Computed values

Crystal & Symmetry & Method & Remark & top zone-centre optical mode [cm-1] \\
\hline
CaTaO3 & Pm-3m & GGA-PBEsol & without LO-TO splitting & 684 \\